Simulation summary

## a-InGaZnO4 obtained at a quenching rate of 270 K ps⁻¹, O atom (neighbours In at 2.09 Å (which has 3 O), In at 2.20 Å (5 O), In at 2.30 Å (6 O); 3.23 Å from the defect) at an O vacancy (charge 0; the missing O was bonded to 3 In and 1 Ga; nearest metals In at 1.5 Å, In at 2.1 Å, In at 2.4 Å, Ga at 2.8 Å and In at 3.7 Å)
LAK ΔSCF on r2SCAN geometries results
remark: not checked against measurements; a learned potential made the glass
core-level O 1s binding-energy shift (relative to its element's mean in the defect-free film): -0.84 eV